DFT results

- ordered Sn0.5Ge0.5 (0001) surface (No. 166), 21.2 Å slab, dangling bonds saturated with H: DFT (PBEsol) (remark: doubtful) electronic density of states near the Fermi level (within about 0.2 eV) 0.028 states/eV per atom
- RbHInBP2O9 (No. 2): SevenNet-l3i5 (machine-learned potential) enthalpy of formation -2.11 eV per atom
- alpha-GeTe (R3m), (11-20) surface, 12.5 Å film: DFT (PBE) ionisation energy 4.62 eV
- beta-GaAlO3 (C2/m), neutral Al-on-Ga antisite, 30-atom cell, from the pure elements: PBE+D3(BJ) (remark: doubtful: it includes the strain energy of another functional's geometry) formation enthalpy -2.88 eV
- SrHfRu4Si4 (C2/m), (010) surface, 8.3 Å film: PET-MAD-S 1.6 (machine-learned potential) surface energy σ 2.13 J m⁻²
- Pt6Si2Ge (No. 174): DFT (PBEsol) electronic density of states near the Fermi level (within about 0.4 eV) 0.207 states/eV per atom
- ordered Sn0.5Ge0.5Bi2Te4 (No. 12), sheet, N = 2 layers: PW91 ionisation energy 4.72 eV
- Fe2CoPt (010) surface (No. 71), 8.5 Å thick film: DFT (PBE) mean distance to the closest neighbouring atom 2.476 angstrom, slab thickness between the outermost nuclei 6.715 angstrom, minimum nearest-neighbour distance 2.444 angstrom
- 3R-molybdenum diselenide, sheet, N = 5 layers: PBE+D3(BJ) (remark: doubtful) E_vac − E_CBM 3.96 eV
- 3R-MoSSe (R3m), sheet, 2 layers: HSE06@PBE (remark: doubtful) E_vac − E_CBM 4.51 eV
- calcium nitride chloride (No. 166), O replacing N, substituted fraction x = 1/7: DFT (PBEsol) substitution energy -2.60 eV
- Ti2HfCN2 (010) surface (No. 44), 6.5 Å thick film: r2SCAN meta-GGA mean distance to the closest neighbouring atom 2.114 angstrom, slab thickness between the outermost nuclei 4.463 angstrom, minimum nearest-neighbour distance 2.047 angstrom